According to optB88-vdW, HfSTe (space group P-3m1) has an electronic DOS in a window of about ±0.2 eV centered on the Fermi energy of 0.307 states/eV per atom.

According to hybrid DFT (HSE06), hexagonal SrAuSn (space group P6_3/mmc, #194) has a computed band gap of 0.00 eV.